First-principles data

Formula  Symmetry  System  Functional  Remark  Defect formation energy of dissolved Y, chemical potentials fixed by bulk Y and bulk Ni [eV]
NiAl  Pm-3m  Y on Ni's site  PBEsol on r2SCAN geometries  not checked against measurements; may not be converged with the cell's size  3.76